Calculated properties

compound & space group & method & remark & K/μ & P-wave velocity V$_{P}$ [km/s] & transverse sound velocity [km/s] & v$_{m}$ [km/s] & characteristic Debye temperature Θ [K] & minimum lattice thermal conductivity κ$_{min}$ [W/m·K] \\
\hline
RhPt$_{12}$In$_{3}$ & P4/mmm & r2SCAN & metallic, and in good metals electrons carry most of the heat & 3.44 & 4.17 & 1.91 & 2.15 & 255 & 0.70 \\
Sr3Cu2P4 & C2/m & r2SCAN & metallic, and in good metals electrons carry most of the heat & 1.86 & 4.89 & 2.74 & 3.04 & 326 & 0.74 \\
K2NaFeO3 & Cmme & r2SCAN+U & - & 2.12 & 5.66 & 3.05 & 3.40 & 400 & 1.0 \\
Ta4FeCo & I422 & r2SCAN & metallic, and in good metals electrons carry most of the heat & 2.96 & 4.56 & 2.20 & 2.48 & 295 & 0.80 \\
Zr3AuN & Pm-3m & r2SCAN & metallic, and in good metals electrons carry most of the heat & 2.08 & 5.52 & 2.99 & 3.33 & 382 & 0.95 \\
Ag$_{2}$MgAlSe$_{4}$ & I$\bar{4}$ & r2SCAN+rVV10 & metallic, and in good metals electrons carry most of the heat & 5.92 & 3.78 & 1.40 & 1.59 & 162 & 0.43 \\
Co$_{5}$Al$_{3}$ & Cmmm & r2SCAN & metallic, and in good metals electrons carry most of the heat & 1.66 & 7.09 & 4.10 & 4.55 & 601 & 1.7 \\
Zr$_{2}$FeCo$_{2}$ & Immm & r2SCAN & metallic, and in good metals electrons carry most of the heat & 3.29 & 5.16 & 2.40 & 2.70 & 322 & 0.89 \\